Calculated properties

Compound & Space group & Case & Theory & Remark & Result \\
\hline
HfSi$_2$ & Cmcm & free-standing 0.73 nm thick (001) film, 4 atomic layers thick, [100] transport at 300 K, states projected onto atom-centered spheres & r2SCAN & - & share of the ballistic conductance (layer 1 from the top, Hf/Si) 27.7 %; share of the ballistic conductance (layer 2 from the top, Hf/Si) 22.3 % \\
amorphous In-Ga-Zn-O (In:Ga:Zn = 3:1:2) & - & O atom (bonded to 3 In; 2.47 Å from the defect) at an O vacancy (charge 0; the missing O was bonded to 3 In and 1 Ga; nearest metals In at 1.5 Å, Ga at 1.8 Å, In at 2.3 Å, In at 2.4 Å and Zn at 3.0 Å) & r2SCAN & not checked against measurements; a learned potential made the glass; it may ionize in a larger cell; with the core hole its sign may differ & initial-state O 1s binding-energy shift (relative to its element's mean in the defect-free film) -0.12 eV; initial-state O 1s binding-energy shift (relative to the same atom without the defect) 0.24 eV \\
V_S near the a-Al$_2$O$_3$/1L-MoS$_2$ interface & - & distance 1.5 Å from interface 1 into the MoS$_2$ monolayer, site bonded to 3 Mo atoms & HSE06+D3(BJ) & one site in one model; this method missed its lab check & isotropic Mo-95 hyperfine coupling of the atom with the most spin (charge state -2) 34.8 MHz \\
amorphous In-Ga-Zn-O (In:Ga:Zn = 3:1:1) & - & O atom (bonded to 3 In and 1 Zn; 2.95 Å from the defect) at interstitial H (charge -1; as a hydroxyl; nearest metals Zn at 2.5 Å, Ga at 2.7 Å, In at 2.7 Å, Zn at 2.7 Å and In at 2.9 Å) & r2SCAN & not checked against measurements; a learned potential made the glass; it may ionize in a larger cell; metals trap two of the electrons, and in HSE06 such forms are almost never as stable as charge +1; without the cell's charged background, about 0.2 eV higher per unit of positive charge; with the core hole its sign may differ & initial-state O 1s binding-energy shift (relative to its element's mean in the defect-free film) 0.20 eV; initial-state O 1s binding-energy shift (relative to the same atom without the defect) -0.19 eV \\
amorphous gallium-zinc oxide (1:1 Ga:Zn) & - & O atom (neighbours Ga at 1.83 Å (which has 4 O), Zn at 1.90 Å (3 O), Zn at 1.96 Å (4 O)), quenched sample no. 5, free of defects, convolved with a 1 eV broadening function, energies calibrated on the observed peak of ZnO & LAK with a full core hole on r²SCAN geometries & not checked against measurements; a learned potential made the glass & peak cross-section of the O K-edge absorption (1st of 3 peaks) 0.97 Mb; peak cross-section of the O K-edge absorption (2nd of 3 peaks) 0.90 Mb; peak cross-section of the O K-edge absorption (3rd of 3 peaks) 0.37 Mb \\
interstitial-type H defect near the boundary of non-crystalline La$_2$O$_3$ on non-crystalline SiO$_2$ & - & inside the amorphous La$_2$O$_3$ film, 5.5 Å off interface 1, +2 state bonded to 1 lanthanum and 1 oxygen, -1 state bonded to 4 lanthanum & HSE06 & one site in one model; a metastable level; the glass itself may hold the carrier; includes a wider rearrangement of the stack; the H stays a proton, with its electrons on the stack's own atoms; not converged with the cell's size; its depth differs with its charge; this method missed its lab check; includes rebonding & vertical level above valence band of amorphous La2O3 (charge 0 to +1) 3.06 eV; relaxation energy after the vertical transition (charge 0 to +1) 1.42 eV; mass-weighted displacement ΔQ between the charge states (+1/0) 25.8 amu^½ Å \\
amorphous indium-gallium oxide (1:2 In:Ga) & - & H atom (neighbours Ga at 1.57 Å (which has 3 O); nearest O at 2.39 and 2.50 Å) at interstitial H (charge -1; as H on metal; nearest metals Ga at 1.6 Å, Ga at 2.2 Å, Ga at 2.6 Å, In at 2.8 Å and Ga at 3.1 Å) & r2SCAN & such values missed their lab check, which had only other elements; a learned potential made the glass; usually not the lowest form at this charge & quadrupole coupling C_Q of ²H 0.075 MHz; field-gradient asymmetry η 0.20 \\
cubic Sc2O3 & Ia-3 & F on O's site next to Zr on Sc's site, charge -2, on the Sc site with 6 O at 2.08 to 2.16 Å & r2SCAN & such values missed their lab check & initial-state O 1s binding-energy shift from the perfect crystal (one atom 2.1 Å from the defect's centre) -0.06 eV; initial-state O 1s binding-energy shift from the perfect crystal (one atom 2.2 Å from the defect's centre) -0.12 eV; initial-state O 1s binding-energy shift from the perfect crystal (one atom 2.3 Å from the defect's centre) -0.14 eV; initial-state O 1s binding-energy shift from the perfect crystal (one atom 2.6 Å from the defect's centre) -0.03 eV; initial-state O 1s binding-energy shift from the perfect crystal (one atom 3.1 Å from the defect's centre, the lower in value of 2 sorts there) -0.31 eV; initial-state O 1s binding-energy shift from the perfect crystal (one atom 3.1 Å from the defect's centre, the higher in value of 2 sorts there) -0.22 eV \\
Nb(110) surface carrying 19.6 adsorbed sulfur atoms per nm², with no termination before adsorption & - & 0.92 nm² supercell & r²SCAN+rVV10 & a rebuilt layer, which a real surface needn't reach & mean Bader charge before the modification (surface Nb bonded to 2 S of the added atoms) 0.00 e; mean Bader charge after the modification (surface Nb bonded to 2 S of the added atoms) 0.37 e; mean length of the intact back bonds to Nb before the modification (surface Nb bonded to 2 S of the added atoms) 2.849 Å; mean length of the intact back bonds to Nb after the modification (surface Nb bonded to 2 S of the added atoms) 2.994 Å \\
hydroxylated monoclinic HfO$_2$(001) surface (7.6 bridging OH/nm²) & - & O atom (bonded to H and C, and to Hf of the surface; donating an H bond to O) of intact adsorbed EtOH, surface concentration Γ = 0.95 nm⁻² & r²SCAN ΔSCF on r²SCAN+rVV10 geometries & not checked against measurements & core-level O 1s binding-energy shift (relative to O bonded to H and C in gaseous EtOH) -0.24 eV; initial-state part of the O 1s shift (relative to O bonded to H and C in gaseous EtOH) 1.74 eV; final-state (screening) part of the O 1s shift (relative to O bonded to H and C in gaseous EtOH) -1.98 eV \\
amorphous In-Ga-Zn-O (In:Ga:Zn = 1:3:6) & - & O atom (of a hydroxyl; neighbours Zn at 1.99 Å (which has 4 O), Zn at 2.01 Å (4 O), Zn at 2.04 Å (4 O); H at 0.971 Å; 0.97 Å from the defect) at interstitial H (charge +1; as a hydroxyl; nearest metals Zn at 2.5 Å, Zn at 2.5 Å, Zn at 2.6 Å, Ga at 3.1 Å and In at 3.6 Å), spectrum broadened by 1 eV, photon energies calibrated using the experimental ZnO peak & r²SCAN with a full core hole & not checked against measurements; a learned potential made the glass; includes a lasting rearrangement of the glass & peak cross-section of the O K-edge absorption (1st of 3 peaks) 1.27 Mb; peak cross-section of the O K-edge absorption (2nd of 3 peaks) 1.27 Mb; peak cross-section of the O K-edge absorption (3rd of 3 peaks) 0.45 Mb \\
first transition state in the aqueous cleavage of the Si-O bond of Si(CH3)(OH)2-OH (a cluster model of a low-k organosilicate) by water & - & 3 further explicit waters, in pure water, associative path; at this point: Si-O forms and 2 H transfers & ωB97M-V/SMD//B3LYP-D4 & - & Si-O Wiberg bond order (bond to the leaving group) 0.63; intrinsic atomic orbital charge on the central Si 1.77 e; intrinsic atomic orbital charge on the leaving O -0.88 e; Si-O Wiberg bond order (forming bond) 0.47 \\
wurtzite GaN & - & Pd$_\text{Ga}$ defect, charge +1, spin 1, about C3v symmetry, nucleus: Ga with 4 N at 1.93 to 1.94 Å, 3.24 Å from the atom with the most spin, mean of 6 alike & PBEsol on HSE06 geometries & - & quadrupole coupling eQVzz/h of ⁶⁹Ga 7.06 MHz; net spin on the atom (in its Voronoi cell) 0.009 electrons \\
La at the Σ9 (114)[1-10] symmetric tilt grain boundary in bcc Mo & - & substituting on the most open Mo site, one solute atom per 0.84 nm² & r2SCAN & this method missed its lab check & segregation energy from a substitutional site in bulk Mo (negative if bound) -3.15 eV \\
SiO$_2$ layer on the 4H-SiC(11$\bar{2}$0) surface & - & O atom (bonded to 2 Si at 1.61 to 1.62 Å with an angle of 116°; 4.1 Å from the defect's centre; 1.4 Å into the amorphous SiO2 from the interface) at Si on C's site (charge 0; 2.0 Å into the 4H-SiC from the interface) in a stack & HSE06 ΔSCF & atoms' shifts narrowly missed their lab check; one small model of the interface & core-level O 1s binding-energy shift (relative to the same atom without the defect) -0.29 eV \\
amorphous indium-zinc oxide (1:3 In:Zn) & - & O atom (neighbours Zn at 1.93 Å (which has 4 O), Zn at 1.97 Å (4 O), In at 2.15 Å (5 O), In at 2.24 Å (6 O)), quenched sample no. 6, free of defects, convolved with a 1 eV broadening function, energies calibrated on the observed peak of ZnO & LAK with a full core hole on r²SCAN geometries & such values missed their lab check; a learned potential made the glass & onset of the O K-edge absorption (where the cross-section reaches 0.25 Mb) 532.35 eV; centroid of the O K-edge absorption (over 528 to 548 eV) 538.11 eV; peak energy of the O K-edge absorption (the only peak) 534.6 eV \\